LaScNi2Sn2 (P-3m1), +0.75% shear strain between [11-20] and [0001]; MACE-MPA-0 (machine-learned potential); strain energy: 0.144 meV/atom; τ: 0.295 GPa
ordered Si0.5Ge0.5 (P-3m1, No. 164), -0.75% equibiaxial strain in (0001); GGA-PBEsol; strain energy: 1.532 meV/atom; average in-plane stress (tensile positive): -1.562 GPa
Al2CuAgO4 (P-6m2, No. 187), -3.6% equibiaxial strain in (0001); r²SCAN+rVV10; strain energy: 36.19 meV/atom; average in-plane stress (tensile positive): -16.78 GPa
Pb6S5 (C2/m, No. 12), -1% equibiaxial strain in (001); PET-OMAD-S (machine-learned potential); strain energy: 0.796 meV/atom; average in-plane stress (tensile positive): -0.476 GPa
Sc3Cu3SiSe8 (P-4, No. 81), ε_biax = -3.6% in the (001) plane, all other strains zero; PET-OMAD-S (machine-learned potential); strain energy: 21.37 meV/atom; average in-plane stress (tensile positive): -4.269 GPa
rocksalt MgSe, +2.4% uniaxial strain parallel to [001]; r²SCAN+D3(BJ); strain energy: 3.892 meV/atom; stress along the uniaxial loading direction (positive for tension): 2.494 GPa
TeO3 (R-3c, No. 167), -0.8% equibiaxial strain in (10-10); LDA; strain energy: 1.512 meV/atom; average in-plane stress (tensile positive): -2.285 GPa
Al2InN3 (I-4m2, No. 119), +3% uniaxial strain parallel to [110]; r²SCAN; strain energy: 5.580 meV/atom; stress along the uniaxial loading direction (positive for tension): 5.313 GPa
L12 SnPd3 (Pm-3m, No. 221), -1.5% equibiaxial strain in (111); r²SCAN; strain energy: 6.705 meV/atom; average in-plane stress (tensile positive): -4.763 GPa
BeO (I4/m, No. 87), ε_biax = +4.5% in the (001) plane, all other strains zero; GGA-PBEsol; strain energy: 38.24 meV/atom; average in-plane stress (tensile positive): 15.66 GPa
ordered Sr0.5Ca0.5O (R-3m, No. 166), -1.5% equibiaxial strain in (11-20); rigid-ion Morse (force field); strain energy: 3.901 meV/atom; average in-plane stress (tensile positive): -2.791 GPa
rhombohedral AlLaO3 (R-3c, No. 167), +1.2% uniaxial strain parallel to [1-100]; PET-OMat-S (machine-learned potential); strain energy: 1.106 meV/atom; stress along the uniaxial loading direction (positive for tension): 3.196 GPa
OsCs2O2F4 (C2/m, No. 12), +2.4% uniaxial deformation along [001], cell otherwise fixed; GGA-PBEsol; strain energy: 0.852 meV/atom; stress along the uniaxial loading direction (positive for tension): 0.581 GPa
SiO2 (C2, No. 5), +1.5% uniaxial strain parallel to [100]; CHGNet 0.3.0 (machine-learned potential); strain energy: 0.670 meV/atom; stress along the uniaxial loading direction (positive for tension): 0.836 GPa
zincblende CdSe, +3% equibiaxial strain in (111); r²SCAN; strain energy: 12.82 meV/atom; average in-plane stress (tensile positive): 2.453 GPa
Zn2SiGeSe6 (R3, No. 146), -0.75% uniaxial strain parallel to [0001]; r²SCAN+D3(BJ); strain energy: 0.142 meV/atom; stress along the uniaxial loading direction (positive for tension): -0.276 GPa
Ga6P2As3Sb (P-4m2), +3% biaxial strain in the (001) plane; GGA-PBEsol; strain energy: 13.72 meV/atom; average in-plane stress (tensile positive): 3.113 GPa
W4Zn3CdO16 (P2, No. 3), +1% equibiaxial strain in (100); GGA-PBEsol; strain energy: 1.319 meV/atom; average in-plane stress (tensile positive): 1.813 GPa
AlIn2N3 (P3m1, No. 156), -1.5% uniaxial deformation along [0001], cell otherwise fixed; GGA-PBEsol; strain energy: 3.283 meV/atom; stress along the uniaxial loading direction (positive for tension): -4.768 GPa
cubic AlN (F-43m, No. 216), -3% uniaxial strain parallel to [110]; TM; strain energy: 10.05 meV/atom; stress along the uniaxial loading direction (positive for tension): -10.42 GPa
ordered In0.25Al0.75N (Amm2, No. 38), -0.8% uniaxial strain parallel to [100]; GGA-PBEsol; strain energy: 0.620 meV/atom; stress along the uniaxial loading direction (positive for tension): -2.088 GPa
full-Heusler NbFe2Al (Fm-3m), +1% biaxial strain in the (110) plane; SevenNet-l3i5 (machine-learned potential); strain energy: 2.506 meV/atom; average in-plane stress (tensile positive): 3.023 GPa
Ga3Cu2 (P-3m1, No. 164), +2.25% uniaxial deformation along [0001], cell otherwise fixed; PET-OMAD-S (machine-learned potential); strain energy: 2.925 meV/atom; stress along the uniaxial loading direction (positive for tension): 2.735 GPa
černýite (SnCdCu2S4), +2.4% uniaxial strain parallel to [001]; GGA-PBEsol; strain energy: 1.631 meV/atom; stress along the uniaxial loading direction (positive for tension): 1.084 GPa
CoVGe (P6_3/mmc, No. 194), ε_biax = -2.4% in the (0001) plane, all other strains zero; r²SCAN; strain energy: 25.69 meV/atom; average in-plane stress (tensile positive): -14.88 GPa
Mg2GaSi (Amm2), -1.5% uniaxial strain along [100]; SevenNet-l3i5 (machine-learned potential); strain energy: 0.750 meV/atom; stress along the uniaxial loading direction (positive for tension): -0.814 GPa
Ge8SiC (Imm2), -3.6% biaxial strain in the (001) plane; PET-OMAD-S (machine-learned potential); strain energy: 23.53 meV/atom; average in-plane stress (tensile positive): -5.485 GPa
Ni2SrSi2 (I4/mmm, No. 139), -2.4% equibiaxial strain in (001); MACE-MPA-0 (machine-learned potential); strain energy: 8.289 meV/atom; average in-plane stress (tensile positive): -3.255 GPa
hexagonal BaBr2, +3% uniaxial deformation along [1-100], cell otherwise fixed; r²SCAN; strain energy: 4.293 meV/atom; stress along the uniaxial loading direction (positive for tension): 1.282 GPa
B19 RhMo (Pmma, No. 51), +2.4% uniaxial strain parallel to [010]; r²SCAN (remark: doubtful); strain energy: 11.20 meV/atom
SnHfO4 (C2/c, No. 15), ε_biax = +1.5% in the (100) plane, all other strains zero; GGA-PBEsol; strain energy: 7.311 meV/atom; average in-plane stress (tensile positive): 6.659 GPa
BiTaLi2O6 (R3, No. 146), +0.5% equibiaxial strain in (0001); r²SCAN; strain energy: 0.383 meV/atom; average in-plane stress (tensile positive): 1.112 GPa